When V2Fe2O7 in C2/c is calculated with r2SCAN, the volume is 13.2 Å³ per atom. We ran PET-OMat-S (machine-learned potential) on CdSr2AsSb in Cmc21 and found that its formation energy is -0.90 eV per atom. We ran HSE12 on PbCoZrLi in P4/nmm (remark: doubtful: it includes the strain energy of another functional's geometry) and found that its energy relative to the F-43m order is 182.9 meV/atom. We ran r2SCAN on Mn4Sc2SiGeC2 in Amm2 and found that its net magnetic moment is 0.69 μB per atom.